First-principles data

| Crystal | Space group | Theory | Result |
|---|---|---|---|
| Co3Sr2O8 | P-1 | r2SCAN+U | nearest neighbours (Co–O) 1.80 Å; nearest neighbours (Sr–O) 2.38 Å |
| Ga2ZnLa3 | P-3m1 | r2SCAN | reflectance (450 nm) 60 %; reflectance (550 nm) 63 %; reflectance (633 nm) 59 %; reflectance (650 nm) 59 % |
| Zn6Fe6Sc | Immm | r2SCAN | magnetisation 0.87 T; spin polarisation at Fermi level -58 % |
| AuPd5Ba12 | C2/m | r2SCAN+rVV10 | states at the Fermi level per eV per atom of its element (Ba 5d) 0.59; states at the Fermi level per eV per atom of its element (Pd 4d) 0.032; states at the Fermi level per eV per atom of its element (Au 5d) 0.013 |
| MnCuSb2Se5 | Cmc2_1 | r2SCAN+rVV10 | mean Bader charge (Cu) 0.40 e; mean Bader charge (Mn) 1.16 e; mean Bader charge (Sb) 0.97 e; mean Bader charge (Se) -0.70 e |
| C12H11Cl2HgNOS | P-1 | r2SCAN+rVV10 | quadrupole coupling size (O) 15.6 MHz; highest NQR line (O) 4.50 MHz; field gradient Vzz (S) -20.5 ×10²¹ V/m²; field gradient's asymmetry (S) 0.85; quadrupole coupling size (S) 34.4 MHz; highest NQR line (S) 19.2 MHz |
| Rh3Nb2Ca | P4/mmm | r2SCAN | bulk modulus 100 GPa |
| Ti4Ta4Nb3 | C2/m | r2SCAN | states at the Fermi level 1.25 per eV per atom |
| Hg2As2O7 | P-1 | r2SCAN | volume 14 Å³/atom |
| KCsGeSe2S | C2/m | r2SCAN+rVV10 | hole mass (along b) 1.0 m_e; hole mass (at 4° from the normal to the ab plane) 3.1 m_e; hole mass (at 4° from a) 8.3 m_e |
| In3Hf4Y2N3 | C2/c | r2SCAN | states at Fermi level with spin-orbit coupling 0.31 per eV per atom |
| Am2O2I | C2/m | r2SCAN | plasma frequency 0.21 eV; rms Fermi velocity 0.42 ×10⁵ m/s; resistivity times mean free path 516 ×10⁻¹⁶ Ω m²; lowest plasma frequency 0.12 eV; highest plasma frequency 0.27 eV; resistivity times mean free path along best axis 351 ×10⁻¹⁶ Ω m² |